Computed values

| Compound | Space group | Case | Functional | Remark | Electron work function [eV] | experimental value |
|---|---|---|---|---|---|---|
| NbCuSn | Pnma, no. 62 | (0 1 0) slab, 7.8 Å film | r²SCAN+SOC | - | 4.3 | - |
| trinickel aluminide (Ni$_3$Al) | Pmmn, no. 59 | (0 0 1) slab, 4.3 Å film | DFT-r2SCAN | - | 4.9 | - |
| ruthenium dioxide (RuO$_2$) | C2/m, no. 12 | (1 0 0) slab, 20.7 Å film | TASK | - | 5.6 | RuO2 (P42/mnm): work function = 5 eV (approximate, electrode) |
| AgAl | P4/mmm, no. 123 | (1 0 0) slab, 10.0 Å film | r²SCAN+SOC | - | 4.2 | - |
| Ru$_5$Ir | P$\bar{6}$2m, no. 189 | (10$\bar{1}$0) slab, 16.2 Å film | DFT-r2SCAN | - | 4.4 | - |
| Ba2CuZn | R3m | (11-20) surface, 6.7 Å film | DFT-HSE06 | - | 2.4 | - |
| NiBi$_4$ | P4/nbm, no. 125 | (1 0 0) slab, 13.0 Å film | SG4 | - | 3.7 | - |
| Rh$_5$Cu | P4/mmm, no. 123 | (1 1 0) slab, 7.6 Å film | rev-vdW-DF2 | - | 5.4 | - |
| PdAg$_2$ | Pnma, no. 62 | (0 0 1) slab, 13.6 Å film | DFT-PBEsol | - | 4.7 | - |
| YScPd$_2$ | - | film with its surfaces parallel to the (110) planes, about 7 Å thick, with Cu for the outermost Pd | WC | - | 2.7 | - |
| CaScSe$_2$ | R$\bar{3}$m, no. 166 | (10$\bar{1}$0) slab, 5.7 Å film | DFT-HSE06 | - | 3.4 | - |
| Hf$_3$VTe$_8$ | R$\bar{3}$m, no. 166 | free-standing 2D crystal, 2 layers | r²SCAN+D3(BJ) | - | 5.2 | - |
| MgAg3 | - | (0001) film, about 7 Å thick | DFT-r2SCAN | doubtful | 4.3 | - |
| Ba$_2$IrPdIn$_4$ | Amm2, no. 38 | (0 1 0) slab, 11.3 Å film | DFT-PBEsol | - | 3.4 | - |
| Ta$_2$NbWC$_4$ | P4mm, no. 99 | (1 1 0) slab, 8.8 Å film | r²SCAN+SOC | - | 3.7 | - |
| Hf$_2$TaSe$_6$ | - | free-standing 2D crystal | optB86b-vdW | - | 5.1 | - |
| Y$_3$Ru$_2$Zn | P4/mmm, no. 123 | (1 1 0) slab, 9.6 Å film | GAM | - | 3.4 | - |
| SrInP | Pnma, no. 62 | (1 0 0) slab, 14.8 Å film | DFT (LDA) | - | 4.0 | - |
| BaPtNiAl$_5$ | Imm2, no. 44 | (1 0 0) slab, 6.2 Å film | DFT-HSE06 | - | 3.7 | - |
| InBiS | - | I$_{\mathrm{S}}$ defect in a sheet, 1 in 12 | PBEsol+D3(BJ) | - | 3.5 | - |
| Ba$_3$Mg$_2$Zn | P4/mmm, no. 123 | (1 0 1) slab, 11.7 Å film | DFT-HSE06 | - | 2.6 | - |
| TiVRuSn | F$\bar{4}$3m, no. 216 | (1 1 0) slab, 6.7 Å film | DFT (LDA) | - | 4.6 | - |
| BaSrIn | - | film with its surfaces parallel to the (110) planes, about 14 Å thick, with La for the outermost Ba | DFT-PBEsol | - | 3.0 | - |
| ordered ScP$_{0.5}$As$_{0.5}$ | R$\bar{3}$m, no. 166 | (11$\bar{2}$0) slab, 7.5 Å film | DFT-PBEsol | - | 4.2 | - |
| Sb2AsS2 | - | neutral S-on-Sb antisite (3-fold site) in a sheet, 30-atom cell | DFT-r2SCAN | - | 4.9 | - |
| Cu$_2$SnP$_2$ | P$\bar{3}$m1, no. 164 | (11$\bar{2}$0) slab, 7.6 Å film | DFT-PBEsol | - | 4.6 | - |
| BaMgCu | P4/nmm, no. 129 | (1 0 0) slab, 6.5 Å film | DFT-PBEsol | - | 2.9 | - |
| YbRu$_2$Si$_2$ | - | film with its surfaces parallel to the (100) planes, about 8 Å thick, with Co for the outermost Ru | DFT-r2SCAN | doubtful | 4.3 | - |
| Ta$_2$VFe | Fm$\bar{3}$m, no. 225 | (1 1 0) slab, 10.8 Å film | DFT-HSE06 | - | 4.7 | - |
| MoIr3 | P63/mmc | (10-10) surface, 14.2 Å film | r²SCAN+SOC | - | 4.9 | - |
| ScV2 | I4/mmm | (101) surface, 9.0 Å film | DFT-r2SCAN | - | 3.5 | - |
| Ca$_3$InGa | - | film with its surfaces parallel to the (001) planes, about 8 Å thick ({110} on the underlying tetragonal axes), with Y for the outermost Ca | DFT-r2SCAN | - | 3.5 | - |